First-principles data

| Crystal | Space group | Case | Functional | Remark | Result |
|---|---|---|---|---|---|
| PdPt2Sb2 | R-3m, #166 | under uniaxial strain of -1% in the [1-100] direction | DFT-r2SCAN | - | lattice constant a 4.005 Å; lattice constant c 21.31 Å; ρ_calc 12.35 g cm⁻³; average distance from each atom to its closest neighbor 2.653 Å; distance from palladium to the closest atom in its first coordination shell 2.793 Å; maximum distance from Pd to its first-shell neighbors 2.813 Å |
| Ni6GeAs | P4/mmm, #123 | - | DFT-HSE06 | - | theoretical band gap Eg 0.00 eV |
| Sr4BiMoH4 | Cmmm | - | optB86b-vdW+SOC | - | density of electronic states g(E) within roughly 0.4 eV on either side of the Fermi level 0.351 states/eV per atom; highest spin moment of any atom 3.680 μ_B; maximum on-site orbital magnetic moment (absolute value) 0.026 μ_B |
| Sn2OBr2 | C2/m | - | DFT-r2SCAN | doubtful: it includes the strain energy of another functional's geometry | enthalpy of formation -1.11 eV per atom |